Calculated properties

| crystal | space group | system | method | magnetic moment of Ge (in the lowest state) [μB] | relaxation volume (in the lowest state) [Å³] | shortest Ge-Si distance (in the lowest state) [Å] | shortest Ge-Nb distance (in the lowest state) [Å] |
|---|---|---|---|---|---|---|---|
| NbSi2 | P6222 | Ge migration by the interstitial mechanism | DFT (r2SCAN) | 0 | 19.8 | 2.48 | 2.61 |